formula & case & functional & remark & electron barrier shift (positive for an increase in effective work function) [eV] \\
\hline
substitutional Mg_Hf in the a-HfO$_2$-based stack between TiN(001) electrodes, O excess 5.2 nm⁻² & 3.1 Å from the electrode's outer plane at interface 1, in the amorphous HfO2, at a site bonded to 1 N + 7 O, 8.6×10¹³ per cm² & r2SCAN & one site in one model; includes a wider rearrangement of the stack; only its sign was checked against measurements & 0.13 \\
substitutional F_O in a TiN(111)/o-Hf$_{0.5}$Zr$_{0.5}$O$_2$/TiN(111) stack & site coordinated to 2 Hf and 3 Ti, 1.4 Å from the electrode's surface plane at interface 2, 6.3×10¹³ cm⁻² & HSE06 & one site in one model; the defect moves or rebonds away from this site; the oxide holds a little charge at the Fermi level; run without spin; only its sign was checked against measurements & 0.00 \\
interstitial-type C defect in an electrode/dielectric/electrode stack of Ru(0001) and amorphous HfO$_2$ & distance to the outermost electrode plane 1.0 Å, interface 1, sheet density 10.5×10¹³ cm⁻² & HSE06 & one site in one model; run without spin; only its sign was checked against measurements & 0.12 \\
N on C's site in a stack of monoclinic HfO2(001) between Ti3AlC(001) electrodes & 2.1 Å inside the electrode from interface 1, at a site bonded to 6 Ti, 7.5×10¹³ per cm² & r2SCAN & one site in one model; only its sign was checked against measurements & 0.02 \\
interstitial-type Cl defect in an electrode/dielectric/electrode stack of Mo(110) and amorphous Al$_2$O$_3$ & distance to the outermost electrode plane 2.6 Å, interface 1, sheet density 8.9×10¹³ cm⁻² & LAK & one site in one model; only its sign was checked against measurements & 0.21 \\
O vacancy in an Ru(0001)/amorphous SiO$_2$/Ru(0001) stack with 1.1 more O per nm² & interface #1, 3.8 Å from the electrode's outermost atomic layer, in amorphous SiO$_2$, CN = 2 (Si), 10.5×10¹³/cm² & HSE06 & one site in one model; run without spin; only its sign was checked against measurements & 0.08 \\
carbon in place of oxygen in a stack of (010)-oriented monoclinic HfO$_2$ between (110)-oriented tungsten electrodes with 5.6 additional oxygen atoms per square nanometer & site coordinated to 2 Hf and 2 W, 1.5 Å from the electrode's surface plane at interface 1, 9.4×10¹³ cm⁻² & PBEsol & one site in one model; only its sign was checked against measurements & 0.10 \\
C substituting for O in a stack of amorphous HfO$_2$ sandwiched between TaN(001) electrodes & site coordinated to 3 Hf and 1 Ta, 2.1 Å from the electrode's surface plane at interface 1, 8.0×10¹³ cm⁻² & r2SCAN & one site in one model; only its sign was checked against measurements & -0.10 \\